1. VMo₂O₆ (P4₂/mnm): HSE density of states within about 0.4 eV of the Fermi energy 0.120 states/eV per atom, spin polarization near the Fermi level -16.38 %, largest atomic spin magnetic moment 1.351 Bohr magnetons
2. Pt₅Fe₃ (C2/c): DFT-LDA density of states within about 0.4 eV of the Fermi energy 0.880 states/eV per atom, spin polarization near the Fermi level -41.00 %, largest atomic spin magnetic moment 3.048 Bohr magnetons
3. Ag₂Au₂Ti₅Zr₃ (Imm2): GGA-PBEsol density of states within about 0.4 eV of the Fermi energy 0.802 states/eV per atom, mixing enthalpy with respect to P4/mmm Zr₄AuAg and P4/mmm Ti₄AuAg 29.31 meV/atom
4. InZnAu₁₄ (P4/mmm), gold-site silver (AgAu) (site 2 of 5), 1-in-28 replacement: OFR2 density of states within about 0.4 eV of the Fermi energy 0.320 states/eV per atom
5. TiNi₄Si₃ (Cmm2): HSE03 density of states within about 0.4 eV of the Fermi energy 0.316 states/eV per atom
6. AuPd₅Sr₈ (I4̄): GAM density of states within about 0.4 eV of the Fermi energy 0.502 states/eV per atom
7. In5As3Sb2 (C2/m): GGA-PBEsol density of states within about 0.4 eV of the Fermi energy 0.524 states/eV per atom
8. Ti₅HfN₆ (P4/mmm), nitrogen-site sulfur (SN) (site 3 of 4), 1-in-24 replacement: GGA-PBEsol density of states within about 0.4 eV of the Fermi energy 0.408 states/eV per atom
9. LiNbO3-type ReLiO₃, neutral missing rhenium atom (VRe), calculated in a cell of 40 atoms: GGA-PBEsol density of states within about 0.4 eV of the Fermi energy 0.334 states/eV per atom
10. Rh₂NbTa₅ (P4̄m2): GGA-PBEsol density of states within about 0.4 eV of the Fermi energy 0.710 states/eV per atom
11. PdIr₂₀Hf₁₄Sc₁₄ (R3): GGA-PBEsol density of states within about 0.4 eV of the Fermi energy 0.416 states/eV per atom
12. MoN (P6₃/mmc): BEEF-vdW density of states within about 0.4 eV of the Fermi energy 0.444 states/eV per atom
13. Ti3VTe8 (R-3m), neutral N interstitial, 24-atom cell: r²SCAN density of states within about 0.4 eV of the Fermi energy 0.431 states/eV per atom, spin polarization near the Fermi level 30.65 %, total spin moment per cell 2.569 Bohr magnetons, largest atomic spin magnetic moment 1.812 Bohr magnetons
14. IrMgP (P31m), neutral missing phosphorus atom (VP) (next to 6 Ir and 3 Mg), calculated in a cell of 27 atoms: GGA-PBEsol density of states within about 0.4 eV of the Fermi energy 0.264 states/eV per atom
15. Al₄Cu₂Fe (I4/mmm), copper-site cobalt (CoCu), Co doping level: 25%: GGA-PBEsol density of states within about 0.4 eV of the Fermi energy 0.532 states/eV per atom, spin polarization near the Fermi level -2.91 %, total spin moment per cell 0.433 Bohr magnetons, largest atomic spin magnetic moment 0.472 Bohr magnetons
16. Cu₂YO₄ (C2/c), copper-site nickel (NiCu), 1-in-8 replacement: GGA-PBEsol (remark: doubtful: it relaxed to a cell whose proportions differ from the given one's by over 8%) density of states within about 0.4 eV of the Fermi energy 0.410 states/eV per atom, spin polarization near the Fermi level 16.97 %, total spin moment per cell 2.265 Bohr magnetons, largest atomic spin magnetic moment 0.256 Bohr magnetons
17. Cu₃CaS₃ (R3̄), calcium-site magnesium (MgCa), 1-in-4 replacement: HISS density of states within about 0.4 eV of the Fermi energy 0.448 states/eV per atom
18. Ga₄Co₂Fe (I4/mmm), neutral antisite cobalt on the iron sublattice (CoFe), calculated in a cell of 28 atoms: GGA-PBEsol density of states within about 0.4 eV of the Fermi energy 0.551 states/eV per atom, spin polarization near the Fermi level 0.52 %, total spin moment per cell 1.59 Bohr magnetons, largest atomic spin magnetic moment 0.411 Bohr magnetons
19. CrMo₂W₂C₅ (Amm2), carbon-site boron (BC) (site 4 of 5), 1-in-25 replacement: HSE03 density of states within about 0.4 eV of the Fermi energy 0.193 states/eV per atom
20. Ti3WAl2 (P4/mmm), neutral W vacancy, 24-atom cell: HSE density of states within about 0.4 eV of the Fermi energy 0.511 states/eV per atom
21. Cu₄Ag₃LiBa₄As₈ (I4̄2m): MS0 density of states within about 0.4 eV of the Fermi energy 0.374 states/eV per atom
22. MgSc2SnSi (Pmc21): SCAN+rVV10 density of states within about 0.4 eV of the Fermi energy 0.411 states/eV per atom
23. Mg₄BaGeSi₂ (P4/mmm), neutral missing barium atom (VBa), calculated in a cell of 32 atoms: HISS density of states within about 0.4 eV of the Fermi energy 0.196 states/eV per atom
24. CrMn2Al (P4/mmm), Ga substituting for Al, 12.5% Ga: r2SCAN+rVV10 (remark: doubtful) density of states within about 0.4 eV of the Fermi energy 0.666 states/eV per atom, spin polarization near the Fermi level -32.66 %, total spin moment per cell 33.02 Bohr magnetons, largest atomic spin magnetic moment 3.685 Bohr magnetons
25. Zn₄SrGe₃ (P4/mmm), strontium-site hafnium (HfSr), Hf doping level: 12.5%: r²SCAN density of states within about 0.4 eV of the Fermi energy 0.199 states/eV per atom
26. Cu₂AgY₅ (I4/mcm): r2SCAN+D3(BJ) density of states within about 0.4 eV of the Fermi energy 1.088 states/eV per atom
27. Sn₂Zn₃CuPt (P6₃/mmc): HISS density of states within about 0.4 eV of the Fermi energy 0.202 states/eV per atom
28. 1T-TiSe₂, titanium-site lutetium (LuTi), Lu doping level: 25%: rVV10 density of states within about 0.4 eV of the Fermi energy 0.312 states/eV per atom
29. Ta2Nb2MoP5 (P-6m2), Hf substituting for Ta, 1 in 6: r²SCAN density of states within about 0.4 eV of the Fermi energy 0.271 states/eV per atom
30. Pd₄Si (Fdd2), silicon-site germanium (GeSi), Ge doping level: 25%: HSE12s density of states within about 0.4 eV of the Fermi energy 0.299 states/eV per atom
31. CuEuSb (P6₃/mmc), neutral native antimony interstitial (Sbᵢ), calculated in a cell of 24 atoms: WC (remark: doubtful: the average over energy may be far from the value at the Fermi level itself, and can even change the other way) density of states within about 0.4 eV of the Fermi energy 2.104 states/eV per atom, spin polarization near the Fermi level 90.39 %
32. Sc₂C (P3̄m1), carbon-site germanium (GeC), Ge doping level: 11.1%: GGA-PBEsol density of states within about 0.4 eV of the Fermi energy 0.851 states/eV per atom